Calculated properties

Q: What does rVV10 give for NbSn3Se8 (niobium tin selenide) (space group P2/m)?
A: The lowest optical phonon at the zone centre (negative if imaginary) is -132.8 cm⁻¹.

Q: What does PBEsol give for HgZn3S3Te (space group Pmm2) (same cell size and shape as Cd3HgS3Te)?
A: The lowest optical phonon at the zone centre (negative if imaginary) is 22.20 cm⁻¹.